cubic spinel germanium(IV) nitride
functional: r2SCAN
mean atomic volume: 9.9 Å3/atom

Ni2GaAs in Pmn21, +1% uniaxial strain along [010]
functional: PET-OMAD-S (machine-learned potential)
mean atomic volume: 13.2 Å3/atom